Calculated properties

GeO2 (amorphous), one NH3 molecule, at one cell's lowest site, centred 2.35 Å from the nearest atom of the undisturbed glass, closest contact N to Ge 2.09 Å | r²SCAN+rVV10 (remark: not checked against measurements; a learned potential made the glass) | dissolution energy (referenced to the free gas, negative if favorable) -1.22 eV | ZPE correction to the solution energy 0.15 eV
Pb2ZrTiO6 in R3m, interstitial Fe, with the pure elements as reservoirs | rev-vdW-DF2 with HSE06 band edges (remark: a lower state may be missing; not checked against measurements) | formation energy with the Fermi level at midgap 1.32 eV | favoured charge state with the Fermi energy at the middle of the band gap 2 e
amorphous 5:1:6 indium-gallium-zinc oxide, In atom (bonded to 5 O and 1 H; to 6 O without the defect; 1.81 Å from the defect) at an O vacancy holding one H (charge -1; as H on metal; the missing O was bonded to 2 In and 2 Zn; nearest metals Zn at 2.0 Å, In at 2.0 Å, Zn at 2.2 Å, In at 2.4 Å and Zn at 3.1 Å) | r2SCAN (remark: not checked against measurements; a learned potential made the glass; it may ionize in a larger cell; metals trap two of the electrons, and in HSE06 such forms are almost never as stable as charge +1; without the cell's charged background, about 0.2 eV higher per unit of positive charge; with the core hole its sign may differ) | In 1s binding energy shift without final-state effects, relative to the In average in the defect-free film 0.42 eV | initial-state chemical shift of the In 1s XPS binding energy from the same atom's defect-free value 0.52 eV
amorphous oxide of Ga and Zn in the atomic ratio 1:2, Ga atom (with a share of the trapped electrons; neighbours O at 1.89, 1.91 and 1.99 Å; nearest metal Zn at 2.37 Å; 4.7 Å from the defect) at interstitial H (charge -1; as a hydroxyl; nearest metals Zn at 2.4 Å, Zn at 2.5 Å, Zn at 2.6 Å, Zn at 2.6 Å and Ga at 3.2 Å) | r2SCAN (remark: such values missed their lab check; a learned potential made the glass; metals trap two of the electrons, and in HSE06 such forms are almost never as stable as charge +1; includes a lasting rearrangement of the glass) | ⁷¹Ga NMR quadrupolar coupling parameter C_Q 24.1 MHz | η (EFG) 0.61
breaking of the Si-Sn bond in a cluster model of SiGeSn, SiH2(OH)-SnH3, on reaction with HF2⁻ in the aqueous phase, 3 further explicit waters, etchant at 1 mol/L, associative path | PBE0-D3(BJ)/SMD//B3LYP-D4 (remark: this method missed its lab check) | G(TS5) − G(separated reactants) at 25 °C for the step with 2 H transfers 14.6 kJ/mol | G_rel of the product complex (25 °C, reference: infinitely separated reactants) -66.0 kJ/mol
amorphous InGaZnO4 capped with amorphous HfO2, Ga atom (bonded to 4 O at 1.80 to 1.90 Å; 2.4 Å from the defect's centre; 6.8 Å into the amorphous InGaZnO4 from the interface) at an O vacancy with added 2 H (charge +4; 5.5 Å into the amorphous InGaZnO4 from the interface) in a stack | r²SCAN ΔSCF on HSE06 geometries (remark: atoms' shifts narrowly missed their lab check; one small model of the interface; includes a wider rearrangement of the stack; atoms move off their sites; the passivant doesn't stay bonded at the defect) | Ga 2p core-level shift relative to the same atom in the defect-free structure 0.91 eV
F on O's site in amorphous In-Ga-Zn oxide (In:Ga:Zn = 1:1:4), at an O site originally bonded to Zn at 1.99 Å, Zn at 2.03 Å, Zn at 2.04 Å, Zn at 2.09 Å | HSE06 (relaxed in HSE06) (remark: a learned potential made the glass; not checked against measurements; one site in one model) | Fermi level, counted upwards from the conduction band minimum, at which the ion takes two electrons and parts into a neutral O vacancy and a distant ion (charge +1) 0.78 eV
SiH3CH2CHCH2 on Co/Si-terminated CoSi2(110) | detailed balance with unit sticking on optB88-vdW//rev-vdW-DF2 (remark: the same calculation in rev-vdW-DF2 missed its lab check on binding energies) | log10 of the rate constant for desorption in s⁻¹ at 200 °C 3.2 | log10 of the rate constant for desorption in s⁻¹ at 300 °C 5.8 | log10 of the rate constant for desorption in s⁻¹ at 400 °C 7.6
stibnite antimony trisulfide in Pnma, #62, Ar in an interstitial position | r²SCAN+rVV10 (remark: the guest may have taken a host atom's site) | nearest-neighbor Ar-S distance (charge state +2) 3.09 angstrom
hexagonal La2O3(0001) hydroxylated to 10.0 OH groups per nm², band of the bend of OH bonded to three La (the 3rd highest in wavenumber of 4 such; 2 modes per cell) at the reacting site before the step O-H* + HfCl4 → O-HfCl3* + HCl, 1.2 nm² cell | PBEsol (remark: not checked against measurements; one of several forms of this termination) | surface-normal component of the infrared intensity per cell 3.7 km/mol
cubic tungsten in Im-3m, #229, [0-11] step (for a miscut toward (100)) on the (211) surface, unreconstructed, one layer high, from the vicinal (12 5 5) surface with terraces 15.5 Å wide | LDA on rescaled PBEsol geometries (remark: such dipoles came out smaller than the few measured ones) | electric dipole moment of one repeat length of step (positive for work function change ΔΦ < 0) 0.199 D
the reaction PtF* + H* → Pt* + HF* on Pt(111) | harmonic transition-state theory on r²SCAN+rVV10//rev-vdW-DF2 (remark: the same calculation in rev-vdW-DF2 missed its lab check on barriers; the saddle is only one stage's, and another may be higher; DFT didn't follow the whole path) | log10(kf/s⁻¹) at 200 °C, per site at unit coverages 6.2 | log10(kf/s⁻¹) at 300 °C, per site at unit coverages 7.2 | log10(kf/s⁻¹) at 400 °C, per site at unit coverages 8.0 | base-10 logarithm of the per-site reverse rate constant in s⁻¹ at 300 °C and unit coverages 10.7
GaN(10-10) whose top Ga and N atoms each bear one F and one H respectively, after adsorbing 2.0 HF per nm², removal of one surface atom as GaF3(g), 0.99 nm² cell | r²SCAN+rVV10 (remark: not checked against measurements; an upper bound) | energy of removal at the most favourable site found, using surface ligands where any are needed 3.60 eV
amorphous oxide of In and Ga in the atomic ratio 2:1, In atom (bonded to 7 O; 2.85 Å from the defect) at interstitial H (charge +1; as a hydroxyl; nearest metals In at 2.5 Å, In at 2.5 Å, In at 2.6 Å, In at 2.9 Å and Ga at 3.0 Å) | LAK on r²SCAN geometries (remark: such values missed their lab check, which had only other elements; a learned potential made the glass) | ¹¹⁵In NMR quadrupolar coupling parameter C_Q -160 MHz
fluorine-terminated anatase TiO2(101) (5.2 terminal F/nm², 5.2 bridging F/nm²), C atom (bonded to O and 2 C; one of 2 alike) of intact adsorbed acetylacetone (enol), coverage 0.86 per nm² | r²SCAN ΔSCF on r²SCAN+rVV10 geometries (remark: not checked against measurements; a bond of the surface opens) | ΔBE of C 1s with respect to C bonded to O and 2 C in isolated acetylacetone (C-O 1.25 Å, C-C 1.43 to 1.50 Å) 1.24 eV | initial-state part of the C 1s shift (relative to C bonded to O and 2 C in gaseous Hacac, C-O 1.25 Å, C-C 1.43 to 1.50 Å) 2.60 eV | final-state (screening) part of the C 1s shift (relative to C bonded to O and 2 C in gaseous Hacac, C-O 1.25 Å, C-C 1.43 to 1.50 Å) -1.36 eV
diamond-cubic germanium, substitutional Cd atom, at the measured lattice, charge -1, spin 1/2, about Cs symmetry, nucleus: Ge with 4 Ge at 2.45 Å, 3.93 Å from the atom with the most spin, mean of 2 alike | HSE06 (remark: probably depends on the cell's size; sensitive to the k-mesh; the isotropic part lacks core polarization) | isotropic hyperfine coupling A_iso of the ⁷³Ge nucleus -4.15 MHz | ⁷³Ge anisotropic hf coupling A_aniso (A∥ = A_iso + 2A_aniso) -2.23 MHz
hexagonal tantalum nitride in P-62m, #189, substitutional Pt on the Ta site, the lowest of the inequivalent sites | r2SCAN (remark: not checked against measurements; may not be converged with the cell's size) | Pt impurity formation energy, referenced to bulk Pt and bulk Ta 4.27 eV
interstitial H near the interface of SiO2 on Si(001), 0.6 Å into the amorphous SiO2 from interface 1, bonded to 2 Si at charge +1, bonded to 1 Si at charge -1 | TASK (remark: one site in one model; its depth differs with its charge; the same calculation in HSE06 missed its lab check) | +1/-1 trap level above the silicon valence band edge 0.68 eV
[Ru(SO4)2(H2O)4]²⁻ in aqueous solution, octahedral, singlet, ligand bound by 2 sulfuryl O; ligand, in any protonation state: sulfate | ωB97M-V/SMD//B3LYP-D4 with no outer waters | highest occupied orbital eigenvalue εH -7.600 eV | LUMO energy (may be a diffuse state) 0.725 eV | continuum solvation free energy ΔG_solv -827.8 kJ/mol | μ (center-of-mass origin) 14.91 D
the aqueous cleavage of the Si-Ge bond of Si(GeH3)2(OH)-GeH3 (a cluster model of SiGe) by HF2⁻ with NH4⁺, 3 further explicit waters, etchant at 1 mol/L, its parts already together, associative path | PBE0-D3(BJ)/SMD//B3LYP-D4 (remark: this method missed its lab check; no saddle was found, so a constrained structure stands in for it) | G_rel(TS2) at 25 °C (Si–Ge bond rupture, isolated reactants = 0) 66.9 kJ/mol
CuInP2S6-type monolayer of CuSbP2Se6, relaxed from a polar start, dipole pointing up | HSE06 on r²SCAN+rVV10 geometries (remark: not checked against measurements; another form is lower than the polar one) | theoretical band-gap energy 1.98 eV
inverse spinel zinc orthostannate in P4122, #91, substitutional Ir on the Sn site | G0W0@r²SCAN + r²SCAN relaxation energies (remark: spin-orbit coupling matters here, and is left out; less sure for a partly filled d or f shell; the host's gap may be too narrow; not converged with the cell's size; not checked against measurements) | (0/-) charge transition level above the VBM 3.36 eV
tetragonal niobium arsenide in I41md, #109, freestanding 4.12-nm-thick (001)-oriented thin film, 28 atomic layers, unlike faces with the top one Nb-terminated, 300 K, current along the more conductive in-plane <100> axis | PBEsol on rescaled r²SCAN geometries (remark: not checked against measurements) | ballistic electrical conductance per unit transverse length 10.2 G₀/nm | ballistic conductance per unit cross-sectional area 0.193 ×10¹⁵ S/m² | bulk-normalized ballistic conductance per area 3.55 | electrical conductivity normalized to the bulk value for the same constant relaxation time 2.59 | majority-spin ballistic conductance fraction G_maj/(G_maj + G_min) 51 %
amorphous 2:1:3 indium-gallium-zinc oxide, Zn atom (bonded to 4 O; 3.48 Å from the defect) at an O vacancy holding one H (charge +1; as H on metal; the missing O was bonded to 1 In, 1 Ga and 2 Zn; nearest metals Zn at 1.8 Å, Zn at 1.9 Å, In at 2.2 Å, Ga at 2.3 Å and Zn at 3.4 Å) | HSE06 on r²SCAN geometries (remark: such values missed their lab check; a learned potential made the glass) | ⁶⁷Zn NQCC (C_Q) 16.8 MHz